First-principles data

Task: estimate the MACE-MPA-0+D3(BJ) (machine-learned potential) result for BiBaSbB2O7 (No. 146).
Answer: volume 14 A^3/atom

Task: estimate the DFT-PBEsol result for Ba2Mg4SbAsBi2 (No. 8).
Answer: volume 31 A^3/atom